Computed values

compound; case; method; remark; Ir 4f7/2 binding energy (referenced to the Fermi level, calibrated to one measured line) [eV]; XPS chemical shift of Ir 4f7/2 from the substrate component [eV]; Ir 4f7/2 initial-state shift vs. the substrate line [eV]; ΔBE_final(Ir 4f7/2) vs. substrate peak [eV]
clean (111) surface of iridium; "surface Ir atom (bonded to 9 Ir, and to O of the adsorbate; 0.1 Å above the adsorbate-free surface's top heavy atom; one of 4 alike) beside the adsorbed product of the step MoO2Cl2 → MoOCl2* + O*, surface coverage 0.98 nm⁻²"; r2SCAN ΔSCF on r2SCAN+rVV10 geometries; "its lab check passed, but had no case like this; the product may have lower forms"; 60.58; -0.23; -0.23; 0.00